## mono-Cl-terminated Si(100)-(2×1) (one Cl bonded to each dimer atom), etch step (*Si)2SiCl2 + HCl(g) → (*Si)SiCl3 + *SiH (HCl breaking the Si-Si back bond; once the site has reacted with 1 HCl), 1.18 nm² supercell
r2SCAN+rVV10 results
remark: includes the strain of a crowded layer
zero-point correction to the activation barrier (from the adsorbed state): -0.04 eV
zero-point correction to the transition-state energy (relative to the separated reactants): -0.02 eV
zero-point correction to the adsorption energy before reaction: 0.02 eV
zero-point correction to the reaction energy (from the separated reactants to the product): 0.08 eV

## α-cristobalite SiO2(101) with 4.9 single silanols per nm², etch step (*O)2(*S)SiF + HF(g) → (*O)(*S)SiF2 + *OH (HF breaking the Si-O back bond; S in place of one of the site's O neighbours), 1.63 nm² cell
r2SCAN+rVV10 results
zero-point correction to the activation barrier (from the adsorbed state): -0.08 eV
zero-point correction to the transition-state energy (relative to the separated reactants): 0.00 eV
zero-point correction to the adsorption energy before reaction: 0.08 eV
zero-point correction to the reaction energy (from the separated reactants to the product): 0.09 eV

## clean Si(001)-2×1 with a single Ge atom immediately beneath the site, reaction GeH4(g) → GeH3* + H* (dissociative adsorption) at the two atoms of one dimer (bare Si and bare Si), 2.36 nm² supercell
r2SCAN+rVV10 results
zero-point correction to the activation barrier (from the adsorbed state): -0.03 eV
zero-point correction to the transition-state energy (relative to the separated reactants): 0.00 eV
zero-point correction to the adsorption energy before reaction: 0.03 eV
zero-point correction to the reaction energy (from the separated reactants to the product): 0.06 eV

## amorphous HfO2 with 6.7 F per nm², etch step *HfF5 + *O + HF(g) + H2O(g) → *HfF5-F + *O-H + H2O(g) (HF splitting its H-F bond over HfF5 and O, with H2O as the proton's relay), at a site where one Hf atom starts bonded to F at 1.89, F at 2.06, F at 2.09, F at 2.15, F at 2.16, O at 1.96 Å, 1.19 nm² cell
r2SCAN+rVV10 results
remark: one patch of a glass that a learned potential made; one site of one small amorphous model; the saddle may be that of another motion; the surface is metastable, as it has a lower form
zero-point correction to the activation barrier (from the adsorbed state): -0.02 eV
zero-point correction to the transition-state energy (relative to the separated reactants): 0.17 eV

## β-Si3N4(0001) with surface group densities of 6.0 nm⁻² for OH and 6.0 nm⁻² for NH, etch step (*N)SiF3 + H2O(g) → *NH + SiF3(OH)(g) (H2O breaking the last Si-N back bond; once the site has reacted with 2 HF), cell area 1.50 nm²
r2SCAN+rVV10 results
remark: the surface is metastable, as it has a lower form
zero-point correction to the activation barrier (from the adsorbed state): -0.08 eV
zero-point correction to the transition-state energy (relative to the separated reactants): 0.02 eV
zero-point correction to the adsorption energy before reaction: 0.1 eV
zero-point correction to the reaction energy (from the separated reactants to the separated products): 0.05 eV

## Ge(111), with one H on each top Ge atom, etch step (*Ge)GeI3 → *GeI + GeI2(g) (GeI2 leaving), 1.25 nm² cell
r2SCAN+rVV10 results
zero-point correction to the activation barrier: -0.02 eV
zero-point correction to the reaction energy (to the separated products): -0.03 eV

## otherwise H-covered 4H-SiC(0001), reaction B(CH3)3(g) → B(CH3)2* + CH3* (dissociative adsorption) at two neighbouring top atoms (bare Si and bare Si), 0.98 nm² supercell
r2SCAN+rVV10 results
zero-point correction to the activation barrier (from the adsorbed state): -0.04 eV